formula & system & method & electron work function [eV] \\
\hline
TaPt$_{5}$ & slab cut parallel to the (110) plane, about 14 Å thick ({311} on the underlying cubic axes) & vdW-DF-C09 & 5.25 \\